r2SCAN meta-GGA run on TaNiRuRh in Pmmm, orthorhombic finished: permittivity at 633 nm (ε1) = 13, permittivity at 633 nm (ε2) = 40
r2SCAN meta-GGA run on Pd3BiSb2 in Cmcm, orthorhombic finished: permittivity at 633 nm (ε1) = -16, permittivity at 633 nm (ε2) = 13
r2SCAN meta-GGA run on ThPuP2 in R-3m, rhombohedral finished: permittivity at 633 nm (ε1) = 4.4, permittivity at 633 nm (ε2) = 6.6
r2SCAN meta-GGA run on Ca2LaMg9 in R-3m, rhombohedral finished: permittivity at 633 nm (ε1) = -12, permittivity at 633 nm (ε2) = 11